Calculated properties

Within rigid-ion Morse (force field), ZnMgO<sub>2</sub> (P3m1) (P3m1 order with 50% unlike pairs) is found to have an energy relative to the P3m1 ordering with 38% unlike pairs of -0.117 meV/atom.